Calculated properties

We ran DD-PBE0 on Ca2SiF8 (C2/m) and found that its theoretical VBM–CBM gap is 13.1 eV. When NiTaSi (F-43m) is calculated with HSE06, the second-order elastic constant C44 is 87.79 GPa, the Poisson's ratio (Hill) is 0.321, the longitudinal wave speed cL in a polycrystal is 5.620 km/s, the vt (polycrystal) is 2.885 km/s and the elastic-constant Debye temperature TD is 391.9 K. We ran LDA on Cu4Zn5 (I4/mmm) (at 16 gigapascals) and found that its near-Fermi-level density of states (DOS, window half-width ≈ 0.2 eV) is 0.205 states/eV per atom. When SnLa2BaO6 (R3) (uniaxial strain ε = +1.5% along [0001]) is calculated with r²SCAN, the E_strain is 0.792 meV atom⁻¹ and the σ (uniaxial, tension positive) is 1.017 GPa. We ran r²SCAN on TiCs2F4Cl2 (C2/m) (at 2 gigapascals) and found that its V/N is 21 Å³/atom. We ran EAM (force field) on Ag2Au (C2/m) and found that its frequency of the lowest Γ-point optical mode (negative values denote imaginary frequencies) is 58.45 cm-1. When MgCdSTe (R3m) is calculated with DD-r2SCANH, the theoretical VBM–CBM gap is 2.1 eV. When ReCaF6 (R-3) (+2% equibiaxial strain in (11-20)) is calculated with HSEsol (remark: without LO-TO splitting), the highest Γ-point phonon frequency is 678 cm-1. When SnCuPdZr (F-43m) is calculated with HSE12s, the theoretical VBM–CBM gap is 0.0 eV. When MoWV2 (Fm-3m) (at 3 gigapascals) is calculated with PBEsol, the near-Fermi-level density of states (DOS, window half-width ≈ 0.2 eV) is 0.695 states/eV per atom and the Fermi velocity averaged over the Fermi surface is 6.435 10⁵ m/s. We ran PBEsol on Al4AgMg (C2/m) (+0.8% equibiaxial strain in (001)) and found that its near-Fermi-level density of states (DOS, window half-width ≈ 0.2 eV) is 0.374 states/eV per atom, its E_strain is 0.823 meV atom⁻¹ and its average in-plane normal stress (+ tensile, − compressive) is 0.843 GPa. We ran PET-OMAD-S (machine-learned potential) on ScYSb2 (R-3m) and found that its V/N is 26 Å³/atom. We ran PET-OMAD-S (machine-learned potential) on Sn2GeSi5 (Cmm2) (remark: without LO-TO splitting) and found that its highest Γ-point phonon frequency is 451 cm-1. When Al2B3N5 (R3m) (-1.5% equibiaxial strain in (0001)) is calculated with PBEsol (remark: without LO-TO splitting), the highest Γ-point phonon frequency is 1215 cm-1. When TaTiCN (Pmm2) is calculated with PBEsol, the Poisson's ratio (Hill) is 0.290, the longitudinal wave speed cL in a polycrystal is 6.734 km/s, the vt (polycrystal) is 3.663 km/s and the elastic-constant Debye temperature TD is 554.7 K. We ran PBEsol on Zn2AgBO4 (I-42m) and found that its V/N is 10 Å³/atom. When ZnNiRhSc (F-43m) is calculated with mBEEF, the E_f is -0.6 eV/atom. When Rh2As2SeS (P21) is calculated with HSE06, the average bond length from S to its 4 closest atoms is 2.402 angstrom and the average bond length from Se to its 4 closest atoms is 2.448 angstrom. When Ni2PtCoN (P4/mmm) is calculated with r²SCAN (remark: not the ground state; doubtful: the cell isn't fully relaxed), the net magnetic moment μ is 0.0 μB/atom. We ran HSE06 on Zn3HgSeTe3 (Pmm2) (applied [100]–[010] shear of +3.38%) and found that its theoretical direct band gap is 1.200 eV, its E_strain is 1.487 meV atom⁻¹ and its shear stress is 0.488 GPa. We ran HSE06 on InCdMoF6 (P312) and found that its net magnetic moment μ is 0.3 μB/atom. When Te2Se (R3m) (-1% equibiaxial strain in (0001)) is calculated with PBEsol on HSE06 bands+SOC, the mean mobility of electrons over crystal directions at 300 K is 641.6 cm²/Vs, the electron mobility (strain-plane average, 300 K) is 756.1 cm²/Vs, the cross-plane electron mobility (normal to the strained plane, 300 K) is 412.7 cm²/Vs, the μh (300 K, directional average) is 60.26 cm²/Vs, the average hole mobility in the strained plane at 300 K is 61.65 cm²/Vs and the mobility of holes along the normal to the strained plane at T = 300 K is 57.49 cm²/Vs. When MgAl2GeN4 (I-42m) (+3% biaxial strain in the (100) plane, other dimensions held) is calculated with HSE06, the theoretical VBM–CBM gap is 4.1 eV. We ran HSE06 on MoCr3Nb2 (R-3m) ((0001) plane strained biaxially by +1%, remaining dimensions unchanged) (remark: without LO-TO splitting) and found that its highest Γ-point phonon frequency is 383 cm-1. When SnHf3 (Pm-3m) is calculated with PBEsol, the near-Fermi-level density of states (DOS, window half-width ≈ 0.2 eV) is 0.991 states/eV per atom, the Fermi velocity averaged over the Fermi surface is 3.098 10⁵ m/s, the polarization-averaged intraband plasma energy is 3.993 eV and the ⟨ρλ⟩ (orientational average) is 13.18 10⁻¹⁶ Ω m². When Ag2In (Pmmn) is calculated with LDA, the E_f is 0.0 eV/atom. We ran r²SCAN on Sn2AgMgSr (I-4m2) (uniaxial strain ε = +3% along [001]) and found that its V/N is 27 Å³/atom. We ran LDA on TlScGeF6 (P312) and found that its hole effective mass (harmonic mean over directions) is 2.103 m_e. When AlNi2Ta (Fm-3m) is calculated with r²SCAN, the near-Fermi-level density of states (DOS, window half-width ≈ 0.2 eV) is 0.541 states/eV per atom and the Fermi velocity averaged over the Fermi surface is 3.761 10⁵ m/s. When Fr2K2OCl2 (I4/mmm) is calculated with r²SCAN, the me* is 0.37 m_e. When AlZnCo3Ca (P2/m) is calculated with PBEsol, the K0 is 110 GPa. When Co2AlNi2 (C2/m) is calculated with PBEsol, the theoretical VBM–CBM gap is 0.0 eV.